HSE gives interstitial H next to interstitial H in cubic Y2O3 in Ia-3 (charge +1, spin 1/2, about C1 symmetry, nucleus: Y with 6 O at 2.28 to 2.30 Å and 1 H at 2.44 Å, 2.44 Å from the atom with the most spin) (remark: this charge is never the stable one; the isotropic part lacks core polarization) an isotropic ⁸⁹Y hyperfine coupling a of 8.91 MHz and an axial ⁸⁹Y hyperfine coupling b (A∥ = a + 2b) of -0.28 MHz.